Calculated properties

1. gadolinium iridium oxide GdIrO3 in P21/c: r2SCAN meta-GGA mass per unit volume 9.92 g/cc, atomization energy per atom 6.10 eV/atom
2. ZnCrTiSe3S in P41: r2SCAN+rVV10 mass per unit volume 5.04 g/cc, decomposition energy (negative if stable) 48 meV per atom, atomization energy per atom 4.14 eV/atom, electronic density of states at the Fermi level N(E_F) 0.05 per eV per atom
3. GaSiSb in P-42m: r2SCAN+rVV10 mass per unit volume 4.79 g/cc, decomposition energy (negative if stable) 65 meV per atom, atomization energy per atom 3.62 eV/atom, electronic density of states at the Fermi level N(E_F) 0.03 per eV per atom
4. manganese rhodium antimonide MnRh3Sb4 in P21/c: r2SCAN+rVV10 mass per unit volume 9.12 g/cc, decomposition energy (negative if stable) 75 meV per atom, atomization energy per atom 4.45 eV/atom, electronic density of states at the Fermi level N(E_F) 0.51 per eV per atom
5. Ge3SiTe5 in P-3: r2SCAN+rVV10 mass per unit volume 5.69 g/cc, decomposition energy (negative if stable) -2 meV per atom, atomization energy per atom 3.36 eV/atom, electronic density of states at the Fermi level N(E_F) 0.16 per eV per atom
6. zinc titanium nitride ZnTiN2 in P21/c, NM calculation: r2SCAN meta-GGA mass per unit volume 5.15 g/cc, atomization energy per atom 4.98 eV/atom
7. AlPO4 in P32: r2SCAN meta-GGA mass per unit volume 2.51 g/cc, decomposition energy (negative if stable) 229 meV per atom, atomization energy per atom 5.69 eV/atom [experiment: AlPO4 (berlinite, P3121): density = 2.62 g/cm³ (calculated from X-ray cell)]
8. aluminum ruthenium vanadium oxide AlRuVO5 in Cc: r2SCAN+U mass per unit volume 5.44 g/cc, decomposition energy (negative if stable) 67 meV per atom
9. zirconium selenide Zr2Se5 in Pmmn: r2SCAN+rVV10 mass per unit volume 5.37 g/cc, atomization energy per atom 4.94 eV/atom
10. barium chromium molybdenum telluride BaCrMoTe4 in P-1: r2SCAN meta-GGA mass per unit volume 5.94 g/cc, decomposition energy (negative if stable) 110 meV per atom, atomization energy per atom 3.66 eV/atom
11. Pd3Te in I-4: r2SCAN meta-GGA mass per unit volume 10.66 g/cc, decomposition energy (negative if stable) 35 meV per atom, atomization energy per atom 3.88 eV/atom, electronic density of states at the Fermi level N(E_F) 0.35 per eV per atom
12. lanthanum gallium oxide LaGaO2 in P21/m: r2SCAN meta-GGA mass per unit volume 5.65 g/cc, decomposition energy (negative if stable) 164 meV per atom, atomization energy per atom 5.73 eV/atom, electronic density of states at the Fermi level N(E_F) 0.03 per eV per atom
13. tantalum gold carbide Ta5AuC4 in R-3m: r2SCAN meta-GGA mass per unit volume 15.17 g/cc, atomization energy per atom 7.97 eV/atom, electronic density of states at the Fermi level N(E_F) 0.464 per eV per atom
14. indium aluminum nitride In2AlN2 in R-3m: r2SCAN meta-GGA mass per unit volume 5.93 g/cc, decomposition energy (negative if stable) 215 meV per atom, atomization energy per atom 4.07 eV/atom, electronic density of states at the Fermi level N(E_F) 0.32 per eV per atom
15. strontium zirconium selenide Sr2ZrSe4 in Pnma: r2SCAN meta-GGA mass per unit volume 4.86 g/cc, decomposition energy (negative if stable) 59 meV per atom, atomization energy per atom 4.74 eV/atom
16. Mo5S12 in P622: rev-vdW-DF2 mass per unit volume 2.72 g/cc, decomposition energy (negative if stable) 488 meV per atom
17. lanthanum cobalt oxide LaCoO3 in P21/m: r2SCAN+U mass per unit volume 7.09 g/cc, decomposition energy (negative if stable) -29 meV per atom [experiment: LaCoO3 (R-3c): density = 7280 kg/m³ (298 K, theoretical density from lattice constants)]
18. Cu3(PO4)2 in P-1: r2SCAN+rVV10 mass per unit volume 4.54 g/cc, decomposition energy (negative if stable) -17 meV per atom, atomization energy per atom 4.96 eV/atom
19. barium calcium ruthenium antimonide Ba2CaRuSb3 in P1: r2SCAN meta-GGA mass per unit volume 5.60 g/cc, decomposition energy (negative if stable) 77 meV per atom, atomization energy per atom 3.82 eV/atom, electronic density of states at the Fermi level N(E_F) 0.24 per eV per atom
20. TiTcO4 in P-421m: r2SCAN+U mass per unit volume 5.39 g/cc, decomposition energy (negative if stable) 6 meV per atom
21. scandium indium nitride ScIn2N3 in P-3m1: r2SCAN meta-GGA mass per unit volume 7.18 g/cc, decomposition energy (negative if stable) 129 meV per atom, atomization energy per atom 4.53 eV/atom
22. mercury telluride Hg2Te in P21: r2SCAN+rVV10 mass per unit volume 9.36 g/cc, decomposition energy (negative if stable) 15 meV per atom, atomization energy per atom 1.42 eV/atom, electronic density of states at the Fermi level N(E_F) 0.10 per eV per atom
23. magnesium vanadium oxide MgV3O7 in Pnma: r2SCAN+U mass per unit volume 3.65 g/cc, decomposition energy (negative if stable) 29 meV per atom
24. intermetallic Sr3ZnSn3 in Imm2: r2SCAN meta-GGA mass per unit volume 5.00 g/cc, decomposition energy (negative if stable) 34 meV per atom, atomization energy per atom 3.04 eV/atom, electronic density of states at the Fermi level N(E_F) 0.28 per eV per atom
25. yttrium bismuth indium oxide YBiIn2O6 in I4/mmm: r2SCAN+rVV10 mass per unit volume 8.10 g/cc, decomposition energy (negative if stable) 283 meV per atom, atomization energy per atom 4.92 eV/atom
26. calcium manganese beryllium phosphide CaMnBeP2 in P21/m: r2SCAN meta-GGA mass per unit volume 3.10 g/cc, decomposition energy (negative if stable) 31 meV per atom, atomization energy per atom 4.07 eV/atom
27. copper manganese oxide CuMn2O4 in P21/c: r2SCAN+U mass per unit volume 5.35 g/cc, decomposition energy (negative if stable) 20 meV per atom [experiment: CuMn2O4 (Fd-3m): density = 5270 kg/m³]
28. magnesium manganese tantalum selenide MgMnTa2Se6 in P1: r2SCAN+rVV10 mass per unit volume 6.93 g/cc, decomposition energy (negative if stable) 41 meV per atom, atomization energy per atom 4.82 eV/atom, electronic density of states at the Fermi level N(E_F) 0.33 per eV per atom
29. Mg3(BO3)(OH)3 in P-6m2: r2SCAN+rVV10 mass per unit volume 1.74 g/cc, decomposition energy (negative if stable) 171 meV per atom, atomization energy per atom 4.93 eV/atom
30. copper vanadium sulfide CuV2S4 in F-43m: r2SCAN meta-GGA mass per unit volume 4.09 g/cc, decomposition energy (negative if stable) 13 meV per atom, atomization energy per atom 4.58 eV/atom [experiment: CuV2S4 (spinel, Fd-3m): density = 4.12 g/cm³ (X-ray density)]
31. Ti4VN4 in I4/m, no spin: r2SCAN meta-GGA mass per unit volume 5.42 g/cc, atomization energy per atom 6.44 eV/atom, electronic density of states at the Fermi level N(E_F) 0.471 per eV per atom
32. In3SbS4 in P-1: r2SCAN+rVV10 mass per unit volume 4.71 g/cc, decomposition energy (negative if stable) 45 meV per atom, atomization energy per atom 3.50 eV/atom